Simulation summary

BaHf(AsO4)2 in C2/m
functional: HSE
calculated Eg (direct): 6.16 eV
calculated band gap in the presence of spin-orbit coupling: 6.11 eV
calculated minimum direct band gap with spin-orbit coupling: 6.16 eV

NiAsP in P21/c
functional: r²SCAN
R at λ = 450 nm: 58 %
R at λ = 550 nm: 57 %
R at λ = 633 nm: 57 %
R at λ = 650 nm: 57 %

Ba2Ag2Au4Al in I4/mmm
functional: r²SCAN
Ba 5d projected DOS at the Fermi level (states/eV per Ba atom): 0.45
Ag 4d projected DOS at the Fermi level (states/eV per Ag atom): 0.035
Au 5d projected DOS at the Fermi level (states/eV per Au atom): 0.045
Al 3p projected DOS at the Fermi level (states/eV per Al atom): 0.44

Mg16AuZn12 in Cm
functional: r²SCAN
ρλ along the worst axis: 21.1 ×10⁻¹⁶ Ω m²